Simulation summary

ordered Ba$_{0.5}$Sr$_{0.5}$O$_2$ (Cmmm), +1% biaxial strain in the (100) plane | DFT (LDA) | static dielectric constant: 20.9
CsKPbF$_6$ (P3m1), -3% biaxial strain in the (0001) plane, other dimensions held | DFT (r2SCAN) | static dielectric constant: 9.0
InGa$_5$ScN$_7$ (R3m) | DFT-PBEsol (remark: doubtful) | static dielectric constant: 11.8
Cs$_2$PdH$_4$ (P4$_2$/mnm) | r²SCAN+D3(BJ)-ATM | static dielectric constant: 5.7
BaBeSbH (P3m1) | DFT (r2SCAN) | static dielectric constant: 13.6
CsMg2Cd2P3 (R-3m) | DFT-PBEsol (remark: doubtful) | static dielectric constant: 16.7
Be$_2$CuInS$_4$ (I-42m) | DFT (r2SCAN) | static dielectric constant: 9.0
KYSe$_2$ (P-3m1) | DFT-PBEsol | static dielectric constant: 12.7
ordered Mg$_{0.5}$Zn$_{0.5}$S$_{0.25}$Te$_{0.75}$ (Pmm2) | DFT (r2SCAN) | static dielectric constant: 9.1
Na$_6$AsPS$_8$ (Pm) | DFT-PBEsol | static dielectric constant: 6.0
K$_2$CaCl$_4$ (C2/m), +2% biaxial strain in the (010) plane, other dimensions held | DFT-PBEsol | static dielectric constant: 6.9
RbK₄CuO₂Te (No. 123), on the lattice of RbK4CuO2Se | DFT (r2SCAN) | static dielectric constant: 6.5